compound & symmetry & system & theory & remark & result \\
\hline
Ti vacancy in a stack of amorphous HfO2 and amorphous SiO2 between TiN(001) electrodes with 1.7 more O per nm² & - & in the electrode's outer plane at interface 1 (with the amorphous HfO2), at a site bonded to 5 N + 1 O, 8.6×10¹³ per cm² & GGA-PBEsol & one site in one model; only its sign was checked against measurements & shift of the electron barrier (positive if the effective work function rises) 0.26 eV \\
2H-WS2 & P63/mmc & Sc on W's site & G₀W₀@r²SCAN + r²SCAN+rVV10 relaxation energies & less sure for a partly filled d or f shell; not converged with the cell's size; not checked against measurements & transition level above valence band (-1/-2) 0.99 eV \\
gas-phase reaction Sc(NH2)3 → Sc(NH2)2 + NH2 & - & - & a collision-limit estimate on ωB97M(2)//PBE0-D3(BJ) & not checked against measurements & log10 of an upper bound on the high-pressure rate constant in s⁻¹ (200 °C) -28.1; log10 of an upper bound on the high-pressure rate constant in s⁻¹ (300 °C) -20.0; log10 of an upper bound on the high-pressure rate constant in s⁻¹ (400 °C) -14.3 \\
Mo (110), bare & - & reaction MoO2Cl2 → MoOCl2* + O* at a full inhibitor layer of methanesulfonic acid (bound by MeSO3H → CH3SO3* + ½ H2; 5.9 per nm²), 1.54 nm² periodic slab, gas held at 10 Pa & transition-state theory on rev-vdW-DF2//r²SCAN+rVV10 & not checked against measurements; an inhibitor lifts off the surface, over an unknown barrier; from a constrained structure, not a true saddle; includes a rearrangement of the surface; the inhibitors move aside, over an unknown barrier; the product can fall back, so it assumes a further step that takes 1 s; the top may be a constrained point on the way into the layer; with estimated vibrations & log10 of the net rate per site in s⁻¹, ignoring competing reactions (250 °C) -9.9; log10 of the net rate per site in s⁻¹, ignoring competing reactions (400 °C) -10.9; log10 of the net rate per site in s⁻¹, ignoring competing reactions (550 °C) -11.5 \\
(101) surface of α-cristobalite SiO$_{2}$ with 4.9 Q³ silanols/nm² & - & band of the O-H stretch of hydrogen-bonded OH bonded to In and Si (one mode per cell) at the reacting site after the step O-H* + InMe3 → O-InMe2* + CH4, supercell cross-section 1.6 nm² & GGA-PBEsol & the product may have lower forms & mean length of the stretching bonds 0.992 Å \\
a-InGaO (In:Ga = 1:2) & - & O atom (bonded to 3 Ga at 1.88 to 1.89 Å), quenched, defect-free, sample ID 1 & r²SCAN with semicore states & such values missed their lab check; a learned potential made the glass & quadrupole coupling C_Q of ¹⁷O 6.40 MHz \\
dissociation of OsO$_{3}$ into OsO$_{2}$ and O in the gas phase & - & - & B2GP-PLYP-D3(BJ)//ωB97X-D3(BJ) & not checked against measurements & bond dissociation energy at 0 K 6.40 eV \\
the reaction Al(CH3CH(CH2)CH3)2(Me-amd)* → Al(CH3CH(CH2)CH3)2* + Me-amd* on Al/Rh-terminated RhAl(110) & - & Me-amd: N,N'-dimethylacetamidinate & rev-vdW-DF2 & this method missed its lab check & activation barrier from the adsorbed reactant 0.18 eV; energy of the transition state relative to the gas-phase reactant -1.84 eV \\
gas-phase dissociative ionization e⁻ + GeCl2(NEtMe) → GeCl(NEtMe)⁺ + Cl + 2 e⁻ & - & - & r²SCAN-D4//ωB97X-D3(BJ) & not checked against measurements & thermochemical threshold energy at 0 K 10.33 eV \\
rutile GeO2 & P42/mnm & Ti migration by the vacancy mechanism, path: the lowest for long-range travel along one line, on Ge's site, paired with a vacancy of Ge, charge -4 & GGA-PBEsol & a rival form or path lies close; not checked against measurements & lowest principal value of the saddle's elastic dipole less the ground state's orientation average (positive if it expands the crystal) -4.8 eV; middle principal value of the saddle's elastic dipole less the ground state's orientation average (positive if it expands the crystal) 0.8 eV; highest principal value of the saddle's elastic dipole less the ground state's orientation average (positive if it expands the crystal) 16.4 eV \\
AlN(10-10), with one OH on each top Al and one H on each top N, after adsorbing 1.1 HCl per nm² & - & 0.93 nm^2 surface supercell & r²SCAN+rVV10 & the starting surface has a lower form & mean Bader charge (added Cl bonded to 1 Al) -0.83 e; mean Cl-Al bond length (added Cl bonded to 1 Al) 2.171 Å \\
rutile (TiO$_{2}$) & - & Ge$_{\mathrm{Ti}}$ center, growth conditions chosen to minimise the dopant's formation energy, chemical potentials of -3.25 eV (Ge) and -7.76 eV (Ti) referenced to the elements & r²SCAN with HSE06 band edges + a polaron self-interaction correction & not checked against measurements & formation energy with Fermi level at valence band top (charge +1) 0.08 eV \\